HfZrO$_{4}$ in No. 115, ε$_{biax}$ = +2.4% in the (100) plane
functional: PBE
unit-cell edge length c: 5.389 Å
ρ: 7.875 g/cc
average nearest-neighbor distance: 2.057 Å
minimum first-shell coordination distance d$_{min}$ of Hf: 2.042 Å
maximum distance from Hf to its first-shell neighbors: 2.078 Å
out-of-plane strain normal to (100): -1.864 %